SeOCl$_2$ (P2$_1$/m, no. 11)
functional: rVV10
lowest optical phonon at the zone centre (negative if imaginary): 39.26 cm⁻¹